* Ni3B (Pnma): r2SCAN D(E) averaged from about 0.4 eV below to about 0.4 eV above E_F 0.838 states/eV per atom
* Pt3ZrSe8 (P2/m): r2SCAN D(E) averaged from about 0.4 eV below to about 0.4 eV above E_F 0.201 states/eV per atom
* MnFe2Sn (P4/mmm): rVV10 D(E) averaged from about 0.4 eV below to about 0.4 eV above E_F 0.971 states/eV per atom, spin polarisation near the Fermi level 1.94 %, maximum site-projected spin moment 2.656 Bohr magnetons
* BiBa4AsSb2O12 (I4/mmm), +2% uniaxial strain along [001], other dimensions held: PBEsol D(E) averaged from about 0.4 eV below to about 0.4 eV above E_F 0.072 states/eV per atom, E_strained − E_unstrained 3.392 meV atom⁻¹, uniaxial stress (tension positive) 3.846 GPa
* NiCo3Si8 (I4/mmm), +2.25% biaxial strain in the (001) plane: LDA (VWN) D(E) averaged from about 0.4 eV below to about 0.4 eV above E_F 0.275 states/eV per atom
* NiCo2RuSi8 (C2/m): LDA D(E) averaged from about 0.4 eV below to about 0.4 eV above E_F 0.377 states/eV per atom
* CuLaSrO4 (Cmmm): r2SCAN (remark: doubtful: the average over energy may be far from the value at the Fermi level itself, and can even change the other way) D(E) averaged from about 0.4 eV below to about 0.4 eV above E_F 0.257 states/eV per atom
* LiFeMnO4 (Imma): WC D(E) averaged from about 0.4 eV below to about 0.4 eV above E_F 0.545 states/eV per atom, spin polarisation near the Fermi level -43.13 %, maximum site-projected spin moment 2.624 Bohr magnetons
* Ti3SiSe8 (C2/m): GFN1-xTB (tight binding) D(E) averaged from about 0.4 eV below to about 0.4 eV above E_F 1.155 states/eV per atom
* Au3Cu3Sn5Bi (P3m1): LAK D(E) averaged from about 0.4 eV below to about 0.4 eV above E_F 0.340 states/eV per atom
* Hf4S6TeSe (Pm): r2SCAN+rVV10 D(E) averaged from about 0.4 eV below to about 0.4 eV above E_F 0.071 states/eV per atom
* Ti4CaSe8 (R-3m): GFN1-xTB (tight binding) (remark: doubtful: it relaxed to a cell whose proportions differ from the given one's by over 8%) D(E) averaged from about 0.4 eV below to about 0.4 eV above E_F 1.097 states/eV per atom
* In3B3P5As (P3m1), +2% uniaxial strain along [0001]: PBE D(E) averaged from about 0.4 eV below to about 0.4 eV above E_F 0.141 states/eV per atom, E_strained − E_unstrained 4.817 meV atom⁻¹, uniaxial stress (tension positive) 4.008 GPa
* Co2MoVSi2 (Pmn21), +1.5% biaxial strain in the (001) plane: PBEsol D(E) averaged from about 0.4 eV below to about 0.4 eV above E_F 0.760 states/eV per atom, mean in-plane normal stress in the tension-positive convention 6.161 GPa
* Mo3Ti3C4Si2 (P-3m1): PBE D(E) averaged from about 0.4 eV below to about 0.4 eV above E_F 0.530 states/eV per atom
* Sn4SSe5Te2 (P3m1), +2% biaxial strain in the (0001) plane: PBE+D3(BJ) D(E) averaged from about 0.4 eV below to about 0.4 eV above E_F 0.285 states/eV per atom, mean in-plane normal stress in the tension-positive convention 1.500 GPa